DFT results

When a nearest-neighbor C_{B}–v_{N} pair in hexagonal BN (at the measured lattice, charge -1, spin 1/2, about C1 symmetry, nucleus: N with 3 B at 1.44 to 1.47 Å, 2.83 Å from the atom with the most spin) is calculated with HSE06 (remark: this charge is never the stable one), the isotropic ¹⁴N hyperfine coupling a is 0.68 MHz, the axial ¹⁴N hyperfine coupling b (A∥ = a + 2b) is 1.49 MHz, the quadrupole coupling eQVzz/h of ¹⁴N is -0.71 MHz, the field-gradient asymmetry η is 0.47, the net spin on the atom (in its Voronoi cell) is 0.026 electrons and the net s spin on the atom (in its PAW sphere) is 0.001 electrons.
We ran PBEsol on HSE06 geometries on a nearest-neighbor In_{Ga}–Zn_{Ga} pair in Ga1 N1 (charge 0, spin 1/2, about Cs symmetry, nucleus: N with 3 Ga at 1.94 to 1.95 Å and 1 Zn at 2.13 Å, with the most spin) and found that its isotropic ¹⁴N hyperfine coupling a is 8.08 MHz, its axial ¹⁴N hyperfine coupling b (A∥ = a + 2b) is 10.3 MHz, its quadrupole coupling eQVzz/h of ¹⁴N is 0.81 MHz and its net spin on the atom (in its Voronoi cell) is 0.216 electrons.
When a nearest-neighbor Ga_{Al}–Li_{Al} pair in Al1 N1 (charge +1, spin 3/2, about Cs symmetry, nucleus: N with 3 Al at 1.89 to 1.92 Å and 1 Li at 2.09 Å, with the most spin, mean of 2 alike) is calculated with r2SCAN on HSE06 geometries (remark: in a test radical the isotropic part was over 25% off the all-electron value), the isotropic ¹⁴N hyperfine coupling a is 12.7 MHz and the axial ¹⁴N hyperfine coupling b (A∥ = a + 2b) is 10.5 MHz.
When a nearest-neighbor Hf_{Si}–Mg_{Si} pair in β-Si3N4 (charge -1, spin 1/2, about Cs symmetry, nucleus: N with 3 Si at 1.72 to 1.74 Å, 2.73 Å from the atom with the most spin, mean of 2 alike) is calculated with r2SCAN on HSE06 geometries (remark: in a test radical the isotropic part was over 25% off the all-electron value), the isotropic ¹⁴N hyperfine coupling a is 1.99 MHz and the axial ¹⁴N hyperfine coupling b (A∥ = a + 2b) is 1.37 MHz.